Q: What does transition-state theory on r2SCAN+rVV10 give for tetraisopropoxohafnium adsorbed on a full inhibitor layer of aniline (bound by aniline + OH* → C6H6N* + H2O; 4.2 per nm²), less one molecule per cell, on a-HfO2 with an OH site density of 6.7 sites/nm² (surface cell area 1.19 nm²) (remark: not checked against measurements; crowded by its periodic images; one patch of a glass that a learned potential made; with estimated vibrations)?
A: The Arrhenius desorption activation energy of the intact molecule at 250 °C is 0.98 eV, the log10 of the attempt frequency for molecular desorption in s⁻¹ at 250 °C is 19.9, the log10 k_des (k_des in s⁻¹) for desorption of the intact molecule at 150 °C is 8.2, the log10 k_des (k_des in s⁻¹) for desorption of the intact molecule at 250 °C is 10.4 and the log10 k_des (k_des in s⁻¹) for desorption of the intact molecule at 350 °C is 11.9.

Task: estimate the transition-state theory on optB88-vdW//r2SCAN+rVV10 result for the reaction [C5H7O2]* + Ru(cymene)(chd) → [C5H7O2]Ru(cymene)* + chd (Ru(cymene)(chd) = (1,3-cyclohexadiene)(p-cymene)ruthenium) at a full inhibitor layer of acetylacetone (enol) (bound by Hacac → C5H7O2* + ½ H2; 3.4 per nm²) on clean (100) surface of TiN (in-plane cell area 1.78 nm², pressure of the gas 10 Pa) (remark: not checked against measurements; from a constrained structure, not a true saddle; its electronic state is in doubt; with estimated vibrations).
Answer: k_B T² d ln k/dT for the reaction from the adsorbed state at 250 °C 5.46 eV and log10[k(250 °C)/s⁻¹] for the adsorbed precursor state reacting -40.0

Q: What does transition-state theory on optB88-vdW//r2SCAN+rVV10 give for the reaction O-[C3H9Si]* + Cu(dmap)2 → O-Cu(dmap)* + [C3H9Si]dmap (Cu(dmap)2 = bis(1-dimethylamino-2-propoxo)copper) at a full inhibitor layer of (dimethylamino)trimethylsilane (bound by SiMe3(NMe2) + H* → SiC3H9* + C2H7N; 0.7 per nm²) on methylated amorphous SiO2 (a model of SiOCH), with 2.8 Si-CH3 and 1.4 OH per nm² (1.45 nm² cell, gas at 10 Pa) (remark: not checked against measurements; one patch of a glass that a learned potential made; the slab may have a lower form; with estimated vibrations)?
A: The log10 of the net rate per site in s⁻¹ at 150 °C, for this reaction in the absence of competing ones is -7.8, the log10 of the net rate per site in s⁻¹ at 250 °C, for this reaction in the absence of competing ones is -6.9 and the log10 of the net rate per site in s⁻¹ at 350 °C, for this reaction in the absence of competing ones is -6.2.

Task: estimate the optB88-vdW//r2SCAN+rVV10 result for MoF6 adsorbed on a full inhibitor layer of butanal (bound by butanal → C4H7O* + ½ H2; 4.0 per nm²) on bare tungsten(110) (surface cell area 1.48 nm²) (remark: not checked against measurements; the adsorbed precursor is ionized, so this holds only at about one per cell).
Answer: molecular adsorption energy, E(surface + molecule) − E(surface) − E(molecule) -1.15 eV

Task: estimate the r2SCAN+rVV10 result for tris(acetylacetonato)ruthenium adsorbed on a full inhibitor layer of (dimethylamino)trimethylsilane (bound by SiMe3(NMe2) → SiC5H14N* + ½ H2; 1.9 per nm²), less one molecule per cell, on bare ruthenium(0001) (surface cell area 1.57 nm²) (remark: not checked against measurements).
Answer: molecular adsorption energy, E(surface + molecule) − E(surface) − E(molecule) -1.37 eV

Q: What does r2SCAN+rVV10 give for the reaction MoCl5 → MoCl4* + Cl* at a full inhibitor layer of (dimethylamino)trimethylsilane (bound by SiMe3(NMe2) → SiC5H14N* + ½ H2; 2.0 per nm²) on bare copper(100) (surface cell area 1.01 nm²) (remark: not checked against measurements)?
A: The energy of the adsorbed products relative to the separated reactants is -2.92 eV.

Task: estimate the transition-state theory on rev-vdW-DF2//r2SCAN+rVV10 result for the reaction HfCl4 → HfCl3* + Cl* at a full inhibitor layer of aniline (bound by aniline → aniline*; 0.9 per nm²) on F-terminated amorphous Al2O3 (7.2 F nm⁻²) (in-plane cell area 1.11 nm², pressure of the gas 10 Pa) (remark: not checked against measurements; in the adsorbed product the ligand only bridges to the surface; one patch of a glass that a learned potential made; the product can fall back, so it assumes a further step that takes 1 s; the slab has a lower form; with estimated vibrations).
Answer: log10 of the net rate per site in s⁻¹ at 150 °C, for this reaction in the absence of competing ones -2.5, log10 of the net rate per site in s⁻¹ at 250 °C, for this reaction in the absence of competing ones -4.8 and log10 of the net rate per site in s⁻¹ at 350 °C, for this reaction in the absence of competing ones -6.3